At the optB88-vdW//rev-vdW-DF2 level, the reaction Ru(Cp)* + O* → Ru(cyclo[CCHCHCHCH])* + OH* on Ru(10-15) (remark: the same calculation in rev-vdW-DF2 missed its lab check; the barrier may be far too high, as the path may not begin at the reactant's lowest pose) shows an Ea relative to separately adsorbed reactants of 1.59 eV.
At the optB88-vdW//rev-vdW-DF2 level, the step in which adsorbed IrCl3 and adsorbed H react to give adsorbed IrCl2 and adsorbed HCl on Ir(111) (remark: the same calculation in rev-vdW-DF2 missed its lab check; only an estimate, as no saddle converged) shows an Ea relative to separately adsorbed reactants of 1.00 eV.
At the optB88-vdW//rev-vdW-DF2 level, the reaction step from MoCl5* and AlH3* to AlH3Cl* and MoCl4* on the Mo(110) facet (remark: the same calculation in rev-vdW-DF2 missed its lab check; only an estimate, as no saddle converged) shows an Ea relative to separately adsorbed reactants of 0.47 eV.
At the optB88-vdW//rev-vdW-DF2 level, the elementary step cyclo[C(CH2CH3)(O)CHCHCHCH]* + O* -> cyclo[C(CH2CH3)(O)CHCCHCH]* + OH* on the Rh(211) surface (remark: the same calculation in rev-vdW-DF2 missed its lab check; a lower minimum lies just before the saddle) shows an Ea relative to separately adsorbed reactants of 0.98 eV.